First-principles data

## strontium palladium phosphide SrPd2P4 (No. 139)
PBEsol results
volume: 19.0 Å³/atom

## strontium silver phosphide SrAg4P2 (No. 166)
HISS results
volume: 19.9 Å³/atom